| Compound | System | Method | Nearest-neighbor distance averaged over all atoms [angstrom] | Slab thickness between the outermost nuclei [angstrom] | Minimum distance between any two atoms [angstrom] |
|---|---|---|---|---|---|
| MnP-type RhSb (001) surface | 12.6 Å thick | r²SCAN | 2.597 | 11.79 | 2.555 |